compound & space group & method & remark & static εr \\
\hline
HfSiC2 & Cm, No. 8 & GGA-PBEsol & doubtful & 17.2 \\